| Crystal | Symmetry | System | Method | Remark | Result | observed |
|---|---|---|---|---|---|---|
| rhombohedral GaInO3 | R3c | - | SevenNet-0 (machine-learned potential) | - | C44 49.15 GPa; Poisson's ratio (Voigt–Reuss–Hill average) 0.328; longitudinal sound speed in the polycrystalline material 5.877 km s⁻¹; transverse sound velocity v_t of the polycrystalline aggregate 2.972 km s⁻¹; θ_D from elastic constants 439.2 K | - |
| monoclinic K6Si2O7 | P2_1/c | neutral interstitial hydrogen (H(i)), 30-atom host supercell | PBEsol+D3(BJ) | - | M_tot per cell 0.992 μB; largest on-site spin moment 0.098 μB | - |
| orthorhombic ordered Sn0.5Ge0.5O2 | Cmmm | - | MACE-MPA-0 (machine-learned potential) | - | bulk modulus K 190 GPa | - |
| Fe3MnPtNi | P4mm | (110) surface, 7.2 Å film | r²SCAN | - | net spin moment 2.27 μB per atom | - |
| zinc-blende SiGe | F-43m | (110) surface, 11.9 Å film, hydrogen-capped | PBE0@PBE | - | calculated E_g (direct) 2.333 eV | - |
| trigonal ScYO3 | P3m1 | - | MS2 | - | calculated E_g (direct) 4.276 eV | - |
| Pb2SnSe3 | P-3m1 | - | PBEsol | - | formation energy from the elements -0.50 eV atom⁻¹ | - |
| hexagonal MoTaS2Se2 | P-6m2 | neutral molybdenum monovacancy (V(Mo)), 24-atom host supercell | r2SCAN+D3(BJ) | - | electronic DOS in a window of about ±0.4 eV centered on the Fermi energy 0.637 states/eV per atom | - |
| monoclinic Be3MgO4 | Cm | neutral beryllium monovacancy (V(Be)) (site 3 of 3), 32-atom host supercell | HSE06@PBE | - | calculated max. energy gap near E_F 4.114 eV; calculated energy gap between occupied and unoccupied states 1.458 eV; M_tot per cell 2 μB; largest on-site spin moment 0.342 μB | - |
| 3R-MoS2 | R3m | 2D sheet, 2-layer stack | LDA | - | cleaving energy 0.21 J m-2 | - |
| orthorhombic MoGeSi | Pmn2_1 | neutral germanium monovacancy (V(Ge)) (10-fold site), 24-atom cell, chemical potentials of the pure elements | r²SCAN | doubtful: it includes the strain energy of another functional's geometry | E_f 3.42 eV | - |
| orthorhombic CoFe3 | Immm | (010) face, 5.9 Å slab | LDA | - | electronic DOS in a window of about ±0.2 eV centered on the Fermi energy 0.865 states/eV per atom; spin polarisation near the Fermi level -62.88 %; largest on-site spin moment 2.788 μB | - |
| trigonal AlGaInAs3 | P3m1 | (11-20) face, 6.2 Å slab | PBE | - | calculated E_g (direct) 0.609 eV | - |
| rhombohedral BiTlS2 | R-3m | neutral bismuth-on-thallium antisite defect (Bi(Tl)), biaxially strained by +1.5% in the (0001) plane, cell of 28 atoms | RPBE | - | M_tot per cell 0.000 μB; largest on-site spin moment 0.000 μB | - |
| monoclinic SnNbS2Se2 | Pm | 2D sheet, 1-layer | PBE+D3(BJ) | - | formation energy from the elements -0.56 eV atom⁻¹ | - |
| Hf2SeTe3 | P3m1 | As substituting for Te (site 3 of 3), 1 in 12 | r2SCAN+rVV10 | - | cell parameter a 3.856 angstrom; cell parameter along the c axis 13.89 angstrom; mean distance between the dopant and its 3 nearest neighbours 2.613 angstrom; relative change in mean atomic volume 0.716 % | - |
| monoclinic PbGeO3 | C2/m | neutral interstitial neon (Ne(i)), 30-atom host supercell | PBEsol | - | maximum host-atom displacement Δr_max 1.733 angstrom | - |
| fluorite-type Al2Cu | Fm-3m | (110) surface, 8.1 Å film | PBEsol | - | vacuum work function 4.67 eV | - |
| cubic ordered Mo0.875W0.125 | Im-3m | neutral molybdenum monovacancy (V(Mo)) (next to 8 Mo), Mo-rich environment, 32 atoms per supercell | rSCAN | doubtful: it includes the strain energy of another functional's geometry | E_f 2.76 eV | - |
| monoclinic MoW2S5Se | Cm | 2D sheet, 1-layer | MACE-MPA-0+D3(BJ) (machine-learned potential) | - | formation energy from the elements -0.81 eV atom⁻¹ | - |
| rhombohedral ordered Hg0.5Zn0.5S | R3m | (11-20) face, 7.9 Å slab | PBE | - | surface energy 0.31 J m-2 | - |
| orthorhombic Ni2CoSi6 | Immm | - | PW91 | - | electronic DOS in a window of about ±0.4 eV centered on the Fermi energy 0.190 states/eV per atom | - |
| wurtzite ZnO | P6_3mc | (10-10) face, 5.7 Å slab | PBE | - | surface energy 0.78 J m-2 | - |
| bcc Nb | - | (111) face, 6.6 Å slab | EAM (force field) | - | surface energy 2.50 J m-2 | Nb (Im-3m): mean surface energy 2.1 J/m² (high temperature, printed temperature unit doubtful) |
| trigonal ZnHgSSe | P3m1 | - | PBE | - | C44 17.20 GPa; Poisson's ratio (Voigt–Reuss–Hill average) 0.332; longitudinal sound speed in the polycrystalline material 3.574 km s⁻¹; transverse sound velocity v_t of the polycrystalline aggregate 1.794 km s⁻¹; θ_D from elastic constants 204.4 K | - |
| NiAs-type CrTe | - | - | revPBE | - | net spin moment 1.82 μB per atom | saturation moment per atom 1.23 μB (NiAs type) |
| monoclinic Al3In3AsP5 | Cm | - | r²SCAN | - | V/N 23.4 Å³ per atom | - |
| TaMoS4 | P-3m1 | neutral S vacancy (site 1 of 4), 36-atom cell, from the pure elements | PET-MAD-S 1.6 (machine-learned potential) | doubtful: it includes the strain energy of another functional's geometry | E_f 3.33 eV | - |
| trigonal Te | P3221 | neutral C interstitial, 27-atom cell, from the pure elements | PBE+D3(BJ) | doubtful | E_f 3.57 eV | - |
| diamond cubic Si | - | (111) face, d_slab = 9.4 Å, hydrogen termination | r²SCAN | - | γ (relative to bulk and molecular H2) 0.122 J m-2 | - |
| monoclinic ZrSe3 | P2_1/m | 2D sheet, 2-layer stack | r2SCAN+D3(BJ) | - | mean nearest-neighbour distance 2.539 angstrom; distance between the outermost atomic planes 15.62 angstrom; average interlayer spacing 9.412 angstrom | - |
| In4AsPSb2 | Pm | - | PBE | - | crystal density 5.240 g/cm³; mean nearest-neighbour distance 2.682 angstrom; cell parameter a 6.320 angstrom; lattice parameter b 4.496 angstrom; cell parameter along the c axis 9.019 angstrom; conventional unit-cell parameter β 90.03 deg | - |